compound & case & method & remark & result \\
\hline
B2H6 adsorbed on Si(100)-(2×1), with one OH and one H on each dimer, and every OH on the same side of the row & coverage 0.85 per nm², intact & r2SCAN+rVV10 & - & adsorption-induced deformation energy of the surface 0.03 eV; ΔE$_{def}$ of the adsorbate 0.00 eV; adsorbate-surface interaction energy relative to the deformed fragments -0.28 eV; E$_{ads}$,nl (nonlocal dispersion part of the adsorption energy) -0.15 eV \\
reaction Ti(N(CH3)2)2Cl2* → Ti(N(CH3)2)2Cl* + Cl* on N/Ti-terminated TiN(100) & - & rev-vdW-DF2 & this method puts whole depositions too far uphill & reaction energy relative to isolated adsorbed species, without coadsorbate interactions 0.94 eV \\
a shorted capacitor of monoclinic (P21/c) ZrO2 (001) between Mo(110) electrodes & 8 cation planes thick, clamped to the polar phase's lattice, twofold axis a along the polar phase's long axis, bcc Mo strained to fit the film, abrupt single-domain model & LDA on r2SCAN+rVV10 geometries & not checked against measurements & total energy referenced to the corresponding polar-phase capacitor -7 meV per formula unit; part of the energy relative to the polar capacitor that comes from the two interfaces and the field 0.29 J/m² \\
TaCl$_5$ precursor or reactant on an unpassivated β-Ga$_2$O$_3$(010) surface & undissociated, 0.73 molecules/nm² & r2SCAN+rVV10 & partly dissociated, with a bond stretched by over 18%; the surface is metastable, as it has a lower form; at best metastable, as a reacted form is lower in r2SCAN+rVV10 & net atoms-in-molecules (Bader) charge on the adsorbate 0.00 e; ΔE$_{vac}$ on adsorption 0.03 eV \\
alpha-aluminium oxide & silicon incorporated on the aluminum sublattice, q = -1, defect density 1×10²⁰ cm⁻³, without phonon-carrier scattering, orientational average & PBEsol (partly with r2SCAN force constants) + T-matrix and Boltzmann transport & the same calculation in r2SCAN missed its lab check on dopants that give free carriers; the defect's scattering is probably a little low; rough, as a distortion around the defect is nearly unstable & κ$_{lat}$ at 300 K with the defect modeled as a pure force-constant perturbation 23.2 W m-1 K-1 \\
bare (001) surface of C54-TiSi$_2$ & surface Ti atom (bonded to 8 Si, and to N of the adsorbate; level with the adsorbate-free surface's top heavy atom) beside intact adsorbed pyrrole, adsorbed at a surface density of 0.64 × 10¹⁴ per cm² & PBEsol ΔSCF on r2SCAN+rVV10 geometries & its lab check passed, but had no case like this; the thin slab distorts; the surface is metastable, as it has a lower form & Ti 2p3/2 core-level shift with respect to the substrate line 0.50 eV \\
HCHO adsorbed on Hf/N-terminated HfN(100) & - & rev-vdW-DF2 & this method missed its lab check; the program warned about an electronic state & E$_{ads}$ (negative if bound) -2.37 eV; ΔE$_f$ (vs. CH$_4$(g), H$_2$O(g), H$_2$(g)) -0.03 eV \\
1,3-diisopropyltriazene adsorbed on α-cristobalite SiO2(101) with 4.9 single silanols per nm² & undissociated, 0.61 molecules/nm² & HSE06-D3//r2SCAN+rVV10 & the same calculation in r2SCAN+rVV10 missed its lab check & adsorption energy E$_{ads}$ (negative = exothermic) -1.08 eV \\
clean Mo(110) & C atom (bonded to 3 F and C; C-F 1.33 to 1.38 Å, C-C 1.50 Å) of intact adsorbed hexafluoroacetylacetone (enol), adsorbed at a surface density of 0.89 × 10¹⁴ per cm² & RPBE ΔSCF on r2SCAN+rVV10 geometries & its lab check passed, but had no case like this & Fermi-referenced C 1s XPS binding energy calibrated to a single measured peak 291.62 eV \\
an isolated pair of neutral Ni and In atoms & lowest electronic state found, spin-unrestricted & scalar-relativistic r2SCAN & - & twice the total spin projection (2S_z) at 0.3 Å 1; twice the total spin projection (2S_z) at 0.35 Å 3; twice the total spin projection (2S_z) at 0.4 Å 1; twice the total spin projection (2S_z) at 0.45 Å 3; twice the total spin projection (2S_z) at 0.5 Å 3; twice the total spin projection (2S_z) at 0.6 Å 1 \\
4H-carborundum & interstitial lithium, 4H, q = +1 & r2SCAN & - & diagonal element of the isotropic on-site force-constant matrix of Li 14.7 eV/Å² \\
wet-etch step in which aqueous HF breaks the Si-H bond of Si(OSiH$_3$)(SiH$_3$)$_2$-H (cluster model for native oxide on silicon) & associative attack at 1 molar etchant, with 3 more water molecules included explicitly & ωB97M-V/SMD//B3LYP-D4 & this method missed its lab check & ΔG of the reactant complex vs. separated reactants (25 °C) 31.9 kJ mol⁻¹; ΔG$_{TS1}$ vs. isolated reactants (Si–F bond making plus 2 H transfers, T = 25 °C) 51.5 kJ mol⁻¹; Gibbs free energy of the intermediate (adduct) relative to the separated reactants at 25 °C 42.4 kJ mol⁻¹; Gibbs free energy of TS2 (Si–H bond cleavage with H transfer) relative to the separated reactants at 25 °C 71.5 kJ mol⁻¹; Gibbs energy ΔG of the post-reactive complex relative to the reactants at infinite separation (25 °C) -57.2 kJ mol⁻¹ \\